Calculated properties

Formula & Space group & Case & Functional & Remark & Formation energy [eV] \\
\hline
KCuSe & P6_3/mmc & neutral interstitial potassium (K_{i}), pure-element reservoirs, 24-atom supercell & r²SCAN & - & 2.91 \\
WMo2Ru5 & Fmm2 & neutral Mo-on-W antisite, 32-atom cell, from the pure elements & r2SCAN+SOC & doubtful: it includes the strain energy of another functional's geometry & 0.01 \\
LaY4Se5 & R-3m & neutral hydrogen interstitial defect (H_{i}), pure-element reservoirs, 30-atom supercell & r²SCAN & - & -0.18 \\
Sc5Ag4Al & P4/mmm & neutral Sc-on-Ag antisite (14-fold site), 40-atom cell, from the pure elements & r²SCAN & - & 1.25 \\
Nb6Mo5Pt & C2/m & neutral antisite molybdenum on the niobium sublattice (Mo_{Nb}) (next to 7 Mo, 6 Nb and 1 Pt), pure-element reservoirs, 24-atom supercell & r²SCAN & - & 0.46 \\
MgCdZn2Te4 & I-4 & neutral cadmium vacancy (V_{Cd}), pure-element reservoirs, 40-atom supercell & DFT-LDA & doubtful: it includes the strain energy of another functional's geometry & 2.72 \\
Sn2TeSe6 & - & neutral antisite tin on the selenium sublattice (Sn_{Se}) (next to 1 Sn and 2 Te) in a sheet, pure-element reservoirs, 27-atom supercell & r2SCAN+D3(BJ) & - & 1.07 \\
InGaAs2 & P-4m2 & neutral antisite indium on the gallium sublattice (In_{Ga}), pure-element reservoirs, 32-atom supercell & DFT-LDA & doubtful: it includes the strain energy of another functional's geometry & 0.09 \\
ZnInGaSe3Te & P1 & neutral Zn interstitial, 35-atom cell, from the pure elements & r²SCAN & - & 1.87 \\
Ti3Si2 & P4/mbm & neutral oxygen interstitial defect (O_{i}), in the titanium-rich limit, using a cell of 30 atoms & HSE & doubtful: it includes the strain energy of another functional's geometry & -4.15 \\
Zn3In2Ge3N8 & Pm & neutral nitrogen vacancy (V_{N}) (site 6 of 8), pure-element reservoirs, 32-atom supercell & GGA-PBEsol & - & 1.60 \\
CdZnO2 & I-42d & neutral zinc vacancy (V_{Zn}), pure-element reservoirs, 32-atom supercell & r2SCAN+D3(BJ)-ATM & - & 6.49 \\
Mg2NiAl3 & P6_3/mmc & neutral magnesium vacancy (V_{Mg}), pure-element reservoirs, 36-atom supercell & MACE-MPA-0 (machine-learned potential) & - & 1.15 \\
SiP (silicon monophosphide) & - & neutral silicon vacancy (V_{Si}) in a sheet, in the phosphorus-rich limit, using a cell of 64 atoms & DFT-LDA & doubtful: it includes the strain energy of another functional's geometry & 2.59 \\
CuInHf2O6 & R3 & neutral antisite indium on the hafnium sublattice (In_{Hf}) (site 1 of 2), pure-element reservoirs, 40-atom supercell & HSE06+D3(BJ) & doubtful: it includes the strain energy of another functional's geometry & 6.63 \\
Sc4Si3 & I-43d & neutral boron interstitial defect (B_{i}), in the silicon-rich limit, using a cell of 28 atoms & rSCAN & doubtful: it includes the strain energy of another functional's geometry & 1.01 \\